First-principles data

Crystal & Case & Theory & Remark & Result \\
\hline
amorphous InGaZnO4 with a low mass density of 5.24 g cm⁻³ & 11 O atoms (those within 4 Å of the defect) at an O vacancy (charge 0; the missing O was bonded to 1 In, 1 Ga and 1 Zn; nearest metals Ga at 1.5 Å, Zn at 1.7 Å, In at 2.3 Å, Zn at 3.0 Å and Zn at 3.2 Å) & r2SCAN meta-GGA & not checked against measurements; a learned potential made the glass; the structure isn't a minimum in HSE06 & mean initial-state O 1s binding-energy shift (relative to the same atoms without the defect) -0.02 eV \\
amorphous SiO2 with 4.1 OH per nm² & reaction O-H* + AlMe2(OiPr) → O-AlMe2* + iPrOH (AlMe2(OiPr) = isopropoxodimethylaluminium) at a full inhibitor layer of bis(dimethylamino)dimethylsilane (bound by SiMe2(NMe2)2 + H* → SiC4H12N* + C2H7N; 2.1 per nm²), 1.45 nm² cell, gas at 10 Pa & transition-state theory on HSE06-D3(BJ)//r2SCAN+rVV10 & not checked against measurements; one patch of a glass that a learned potential made; the slab has a lower form; with estimated vibrations & Arrhenius activation energy of desorption of the gaseous product (250 °C) 0.75 eV; log10 of the rate constant of desorption of the gaseous product in s⁻¹ (250 °C) 9.8 \\